| Formula | Space group | Case | Method | Remark | Result |
|---|---|---|---|---|---|
| Zn2VO4 | Imma | Au substituting for Zn (4-fold site), 1 in 8 | r2SCAN | - | net spin magnetic moment per cell 3 Bohr magnetons; largest local magnetic moment (spin contribution) 0.717 Bohr magnetons |
| VCo3 | Pm-3m | (311) surface, 6.3 Å film | r2SCAN | doubtful | density of electronic states g(E) within roughly 0.2 eV on either side of the Fermi level 0.816 states/eV per atom; spin polarisation near the Fermi level -66.38 %; largest local magnetic moment (spin contribution) 2.033 Bohr magnetons |
| magnesium scandium manganese sulfide (Mg<sub>2</sub>Sc<sub>2</sub>MnS<sub>6</sub>) | C2/m | (110) surface plane, film thickness 5.2 Å | HSE06 | - | mean nearest-neighbor separation 2.431 Å; film thickness t from the outermost nuclear positions 4.705 Å; minimum nearest-neighbour distance 2.366 Å |
| Sc<sub>2</sub>Ag<sub>3</sub>Ga<sub>2</sub> intermetallic | C2/m | point defect Zn<sub>Ga</sub>, 1/8 substitution | r2SCAN | - | lattice constant a 4.107 Å; lattice parameter b 18.96 Å; c-axis lattice parameter 3.265 Å; average distance from the impurity site to the 11 nearest atoms 2.835 Å; change in average atomic volume -0.054 % |
| tantalum iron boride (TaFeB<sub>4</sub>) | P6/mmm | neutral point defect V<sub>B</sub>, 24-site supercell | PBEsol | - | avg. 1NN radial relaxation around the defect (+ outward, − inward) -0.019 Å; maximum displacement of a host atom from its unrelaxed position 0.117 Å |
| MnNi<sub>2</sub>Cu intermetallic | I4/mmm | (100) surface plane, film thickness 5.4 Å | PET-OMat-S (machine-learned potential) | - | surface formation energy 2.10 J m⁻² |
| PdNiAuIn<sub>2</sub> intermetallic | P3m1 | (11-20) surface plane, film thickness 8.7 Å | r2SCAN | - | work function 4.43 eV |
| ordered WS0.5Se0.5Te | P3m1, trigonal | Te-site Sb (SbTe) (site 1 of 2), 12.5% Sb doping | MS2 | - | calculated energy separation between the highest filled and lowest empty states 0.000 eV |
| scandium zinc aluminum germanide (Sc<sub>3</sub>ZnAl<sub>3</sub>Ge<sub>2</sub>) | P31m | neutral point defect V<sub>Ge</sub>, 27-atom cell, μ<sub>i</sub> = μ<sub>i</sub>(pure element) | HSE06 | doubtful: it includes the strain energy of another functional's geometry | defect formation energy 2.42 eV |
| lithium nitride (LiN<sub>3</sub>) | R-3m | (11-20) surface plane, film thickness 8.1 Å | r2SCAN | - | surface formation energy 0.23 J m⁻² |
| Ta<sub>3</sub>Al<sub>2</sub> intermetallic | P4/mbm | (100) surface plane, film thickness 17.3 Å | HISS+SOC | - | calculated electronic band gap 0.00 eV |
| manganese germanide (Mn<sub>3</sub>Ge) | Pm-3m | (311) surface plane, film thickness 5.4 Å | optPBE-vdW | doubtful: it includes the strain energy of another functional's geometry | surface formation energy 1.94 J m⁻² |
| zirconium oxide (Zr<sub>2</sub>O) | P-31m | neutral point defect O<sub>i</sub>, 27-atom simulation cell, Zr-rich chemical potentials | HSE06 | doubtful: it includes the strain energy of another functional's geometry | defect formation energy 1.17 eV |
| PtCu<sub>6</sub>Zn intermetallic | P4/mmm | neutral point defect V<sub>Cu</sub> (site 1 of 2), 32-site supercell | HSEsol | - | density of electronic states g(E) within roughly 0.4 eV on either side of the Fermi level 0.206 states/eV per atom |
| Y<sub>2</sub>CN<sub>2</sub>O<sub>2</sub> | P-3m1 | (11-20) surface plane, film thickness 9.2 Å | r2SCAN | - | EA 1.20 eV |
| Ga<sub>6</sub>PAs<sub>5</sub> | C2 | neutral point defect Cu<sub>i</sub>, 36-site supercell | PBEsol | - | calculated largest energy gap near the Fermi level 0.545 eV; calculated energy separation between the highest filled and lowest empty states 0.000 eV |